Computed values

Within r2SCAN+rVV10, NaMnCd3P3 (sodium manganese cadmium phosphide) (R3m, #160) is found to have a crystal density of 4.92 g cm⁻³, a formation energy with respect to competing phases of 43 meV/atom and a cohesive energy of 2.72 eV per atom. Within DFT-r2SCAN, ZrTc2O6 (zirconium technetium oxide) (P-31m, #162) is found to have an average volume per atom of 11.6 A^3/atom. NbW3B4 (niobium tungsten boride) (P4/mmm, #123) was studied in DFT-r2SCAN, where its formation energy equals -0.28 eV per atom. FePd2Be3 (P4/mmm) was studied in DFT-r2SCAN, where its net magnetic moment μ equals 0.38 Bohr magnetons per atom. intermetallic Zr2Co3Sn2 (P-4m2, #115) was studied in DFT-r2SCAN (remark: the magnetic order is undecided), where its maximum on-site magnetic moment equals 1.48 Bohr magnetons, its magnetisation μ_0M equals 0.00 T, its unsigned degree of spin polarisation at E_F equals 0.0 % and its magnetic energy difference ΔE = E_other − E_FM (lowest-energy other order) equals -1 meV per magnetic atom. Within DFT-PBE, AgCl3 (silver chloride) (C2, #5) is found to have an average volume per atom of 31.2 A^3/atom. Experimentally, Al2O3 (phase not stated) has a shear modulus of 160 GPa (298 K) and a Young's modulus of 400 GPa (bulk value). Rh2O3(II)-type Al2O3 was studied in DFT-r2SCAN, where its modulus of rigidity equals 164.3 GPa and its Young's modulus of elasticity equals 406 GPa. LiZrPtIn (F-43m) was studied in optB86b-vdW, where its formation energy equals -0.77 eV per atom.